Calculated properties

1. the gas-phase dissociation SnF → Sn + F: PBE0-D3(BJ)//ωB97X-D3(BJ) (remark: not checked against measurements; an atom's spin-orbit lowering may be too small) 0 K bond dissociation energy 4.82 eV
2. bare Pt(111), one impact of a neutral 14.3 eV Xe atom, incident at 45° from the normal, on a line that passes 0.44 Å from Pt at the top and 1.89 Å from Pt at the top, slab at 0 K: r²SCAN molecular dynamics (remark: one trajectory, not a mean) maximum Xe penetration depth (measured from the highest target atom, negative above it) -1.58 Å, minimum projectile–Pt separation during the impact 1.96 Å, maximum recoil energy of any Pt target atom 5.91 eV
3. RuAl(110) (clean surface), surface Ru atom (bonded to 6 Al and 4 Ru, and to N of the adsorbate; 0.2 Å above the adsorbate-free surface's top heavy atom) beside intact adsorbed SiMe3(NMe2), coverage 1.00 per nm²: r²SCAN ΔSCF on r²SCAN+rVV10 geometries (remark: its lab check passed, but had no case like this) Ru 3d5/2 core-level shift with respect to the substrate line 0.15 eV, initial-state contribution to the substrate-referenced ruthenium 3d5/2 binding-energy shift 0.28 eV, final-state relaxation term in BE(Ru 3d5/2) − BE(substrate Ru 3d5/2) -0.13 eV
4. Ti-site co-substituted CaTiO3 perovskite (1 Y + 1 Nb, 8-f.u. cell), lowest arrangement found, stress-free, space group P1, pseudocubic axes a ≤ b ≤ c: r²SCAN+rVV10 (remark: not checked against measurements; the cell is polar, so this may be a frozen ferroelectric's response; includes local shifts around the defects) ionic contribution to the polarization based on formal charges 6.0 μC cm⁻²
5. amorphous Al2O3 with 7.2 OH per nm², reaction EtSH → SEt* + H* (by S-H scission; EtSH = ethanethiol), 1.11 nm² cell, gas at 10 Pa: transition-state theory on ωB97M-V//r²SCAN+rVV10 (remark: r2SCAN+rVV10 missed its lab check on sticking probabilities; one patch of a glass that a learned potential made; the slab has a lower form; with estimated vibrations) log10 of the rate constant from the adsorbed state in s⁻¹ at 250 °C 5.1
6. methylated a-SiO2 representing SiOCH, with surface densities of 2.8 nm⁻² for Si-CH3 and 1.4 nm⁻² for OH, butylamine adsorbed, 1.45 nm² cell: r²SCAN+rVV10 (remark: one patch of a glass that a learned potential made; the slab may have a lower form) μ_cell(after adsorption) − μ_cell(before adsorption), positive for the positive end outward 0.23 e Å, zero-point energy (ZPE) contribution to the adsorption energy 0.06 eV, ΔS_ads^harm at 250 °C, 1 bar -186 J/(mol K)
7. ML GaS/ML Ga2S3 vdW heterostructure (Ga2S3 in the polar α-In2Se3 phase), 1×1 on 1×1 cells, the polar layer strained to fit, as the polar layer's dipole switches from away from GaS to toward it: rev-vdW-DF2 with spin-orbit coupling (remark: not checked against measurements) change in the atom-averaged electrostatic potential difference V(GaS) − V(polar layer) 1.367 V
8. bixbyite In2O3 [Ia-3], C on O's site next to a vacancy of O, charge +1, spin 1/2, about C1 symmetry, nucleus: In with 5 O at 2.12 to 2.23 Å and 1 C at 2.45 Å, 2.45 Å from the atom with the most spin: HSE06 (remark: this charge is never the stable one; the isotropic part lacks core polarization) ¹¹⁵In isotropic hyperfine constant 325 MHz, ¹¹⁵In anisotropic HF coupling A_aniso (A∥ = A_iso + 2A_aniso) 36.7 MHz
9. SiH2(NEt2)2 adsorbed on bare anatase TiO2(101), coverage 0.52 per nm², intact: r²SCAN+rVV10 (remark: partly dissociated, with a bond stretched by over 18%; at best metastable, as a reacted form is lower in r2SCAN+rVV10) slab deformation energy 2.26 eV, deformation energy of the adsorbate 4.31 eV, interaction energy (E_int) of the distorted fragments, adsorbate and surface -7.90 eV, nonlocal correlation contribution to the adsorption energy (dispersion) -0.85 eV
10. low-density a-InGaZnO4 (ρ = 5.24 g/cm³), Ga atom (bonded to 4 O; 3.26 Å from the defect) at an O vacancy holding one H (charge +1; as H on metal; the missing O was bonded to 2 In and 1 Ga; nearest metals Ga at 1.8 Å, In at 2.3 Å, In at 2.4 Å, Ga at 3.3 Å and In at 3.4 Å): HSE06 on r²SCAN geometries (remark: such values missed their lab check; a learned potential made the glass) C_Q (e²qQ/h) of ⁷¹Ga -21.3 MHz
11. splitting of a free GaHBr molecule into neutral GaH and Br fragments: ωB97M-V//ωB97X-D3(BJ) (remark: not checked against measurements) 0 K bond dissociation energy 2.23 eV
12. In-Ga-Zn oxide (amorphous, 5:1:3 metal atomic ratio), O atom (bonded to 3 In; to 3 In and 1 Zn without the defect; 3.09 Å from the defect) at interstitial H (charge -1; as H on metal; nearest metals Zn at 1.7 Å, In at 1.9 Å, In at 2.9 Å, Zn at 3.1 Å and In at 3.5 Å): r2SCAN (remark: not checked against measurements; a learned potential made the glass; usually not the lowest form at this charge; includes a lasting rearrangement of the glass; without the cell's charged background, about 0.2 eV higher per unit of positive charge; with the core hole its sign may differ) initial-state O 1s core-level shift (CLS) from the mean O binding energy in the defect-free film -0.47 eV, initial-state O 1s core-level shift (CLS) from the same atom's binding energy in the pristine structure -0.25 eV
13. AlN(10-10) passivated with NH2 on Al and H on N, one on each top-layer atom, reaction N-AlMe(OiPr)* + H → N-Al(OiPr)* + CH4 (ligand's removal by a hydrogen atom; following N-H* + AlMe2(OiPr) → N-AlMe(OiPr)* + CH4; the grafted Al is bonded to one N and one NH2 of the surface), 0.93 nm² cell: HSE06-D3(BJ)//r²SCAN+rVV10 (remark: not checked against measurements) E_ads before reaction (negative = bound) -0.12 eV, energy of reaction between isolated reactants and isolated products -1.12 eV, reaction energy ΔE, separated reactants → adsorbed products (before desorption) -1.32 eV, E_des (product) 0.20 eV
14. H2 dissociation (H2* → 2 H*) on Mo(110) with 1.7 preadsorbed Cp ligands per nm², 1.75 nm² cell: rev-vdW-DF2 (remark: this method missed its lab check on clean surfaces' barriers) forward activation barrier from the adsorbed reactant 0.06 eV, reverse Ea relative to isolated adsorbed products 1.05 eV, TS energy vs. gas-phase reactant -0.31 eV
15. the reaction Al(Me-amd)(C2H5)* → Al(C2H5)* + Me-amd* on Al/Ir-terminated IrAl(110), Me-amd: N,N'-dimethylacetamidinate: harmonic transition-state theory on r²SCAN+rVV10//rev-vdW-DF2 (remark: the same calculation in rev-vdW-DF2 missed its lab check on barriers; the saddle has no imaginary mode on a rigid slab) log10 of the forward rate constant in s⁻¹ at 200 °C 10.3, log10 of the forward rate constant in s⁻¹ at 300 °C 10.8, log10 of the forward rate constant in s⁻¹ at 400 °C 11.2, common logarithm of the rate constant of the back reaction in s⁻¹ per site, at 300 °C and unit coverages 9.4
16. diamond (111) slab with every top-layer C capped by a single H, band of the antisymmetric Hf-Cl stretch of Cl bonded to Hf (2 modes per cell) at the reacting site after the step C-H* + HfCl4 → C-HfCl3* + HCl, 0.9 nm² cell: PBEsol (remark: the product may have lower forms) intensity-weighted band centre (harmonic) 369 cm-1